First-principles data

* clean (110) surface of tungsten, methoxo(methyl)bis(methylcyclopentadienyl)hafnium adsorbed on a full inhibitor layer of 3-hexyne (bound by hexyne → C6H9* + ½ H2; 3.4 per nm²), A = 1.48 nm² per cell: r2SCAN+rVV10 d_min(H_molecule–H_inhibitor) 2.23 Å, elevation of the precursor's Hf above the highest non-hydrogen atom of the undisturbed layer 3.7 Å, net Bader charge of the adsorbed molecule 0.01 e
* clean (0001) surface of ruthenium, tetrakis(dimethylamido)hafnium adsorbed on a full inhibitor layer of acetylacetone (enol) (bound by Hacac → C5H7O2* + ½ H2; 2.5 per nm²), A = 1.57 nm² per cell: r2SCAN+rVV10 d_min(H_molecule–H_inhibitor) 2.15 Å, elevation of the precursor's Hf above the highest non-hydrogen atom of the undisturbed layer 0.4 Å, net Bader charge of the adsorbed molecule 0.03 e